compound & symmetry & theory & theoretical energy band gap [eV] \\
\hline
Sb6S4Se2Te3 & Cm & HLE17 & 0.70 \\